amorphous gallium-zinc oxide (1:2 Ga:Zn), O atom (bonded to 3 Ga; 3.80 Å from the defect) at an O vacancy holding one H (charge +1; as H on metal; the missing O was bonded to 2 Ga and 1 Zn; nearest metals Ga at 2.1 Å, Zn at 2.3 Å, Ga at 2.4 Å, Ga at 3.0 Å and Zn at 3.2 Å)
functional: DFT (r2SCAN)
remark: such values missed their lab check; a learned potential made the glass; includes a lasting rearrangement of the glass
¹⁷O quadrupole coupling C_Q (eQV_zz/h): 4.48 MHz
quadrupolar asymmetry parameter η$_{Q}$: 0.33